Simulation summary

At the WC level, cubic potassium borohydride (space group F-43m) (under uniaxial strain of +1% in the [110] direction) (remark: doubtful) shows a mean electron mass of 0.66 m_e.
According to PBE, Cd₂Zn₆S₆TeSe (space group Pm) (under biaxial strain of +3% in the (100) plane) has a mean electron mass of 0.13 m_e.
According to PBE, ZrSi5C6 (space group R3) has a mean electron mass of 0.49 m_e.
At the AM05 level, Cs₂SrV₄O₁₂ (space group P4/mmm) (under uniaxial strain of -1.5% in the [001] direction) shows a mean electron mass of 2.30 m_e.
According to PBE+D2, SnSi₄C₅ (space group P3m1) has a mean electron mass of 0.36 m_e.
According to PBE, Pb₂LaVO₆ (space group Pmm2) (remark: doubtful) has a mean electron mass of 1.88 m_e.
At the PBE level, Pb₆S₃SeTe₂ (space group C2/m) (under biaxial strain of -0.5% in the (100) plane) (remark: doubtful) shows a mean electron mass of 0.15 m_e.
At the PBEsol level, PbMgSeTe (space group R3m) shows a mean electron mass of 0.22 m_e.
At the PBE level, Al₂GeSiO₇ (space group Cm) shows a mean electron mass of 0.45 m_e.
According to LAK, sodium bismuthate (NaBiO₃) (space group R3c) (initially R3c) has a mean electron mass of 0.66 m_e.
According to r²SCAN, GeSi7C8 (space group P3m1) has a mean electron mass of 0.34 m_e.
At the PBE level, BST50 (BaSrTi₂O₆) (space group R3m) (under biaxial strain of -1.6% in the (0001) plane) shows a mean electron mass of 0.95 m_e.
At the PBEsol level, Rb2SnAs2 (space group Ibam) (on the lattice of Cs2SnAs2) shows a mean electron mass of 0.15 m_e.
At the rev-vdW-DF2 level, tin(II) iodide (SnI₂) (space group Pnma) (remark: doubtful) shows a mean electron mass of 0.51 m_e.
According to WC, AlIn₃N₄ (space group P-43m) has a mean electron mass of 0.07 m_e.
According to rVV10, AlBN₂ (space group Amm2) has a mean electron mass of 0.45 m_e.